Calculated properties

Q: What does mBEEF give for Al2Ga2N2AsSb in Pmm2?
A: The volume is 18 Å³ per atom.

Task: estimate the AM05 result for hexagonal AlAsHf4N2 in P-6m2.
Answer: volume 15 Å³ per atom

Q: What does r2SCAN+D3(BJ) give for SiGeS2Se2 in P21?
A: The highest zone-centre vibration of the computed cell is 543.2 cm⁻¹ and the energy of mixing from SiSSe and GeSSe in the P21/c structure is -0.150 meV/atom.

Q: What does rVV10 give for cubic Cu4InMg in F-43m?
A: The density of states within about 0.2 eV of the Fermi level is 0.458 states/eV per atom.

Task: estimate the HSE06 result for rhombohedral Hg2Mg2S3Se in R3m.
Answer: lowest optical phonon at the zone centre (negative if imaginary) 22.72 cm⁻¹

Q: What does optB88-vdW give for tetragonal CuScY in P4/nmm?
A: The density of states within about 0.2 eV of the Fermi level is 1.268 states/eV per atom.

Q: What does PET-OMAD-S (machine-learned potential) give for L10 PdZn?
A: The formation energy is -0.6 eV per atom.

Q: What does PBEsol give for cubic CuHfPdY in F-43m?
A: The lowest optical phonon at the zone centre (negative if imaginary) is 63.73 cm⁻¹.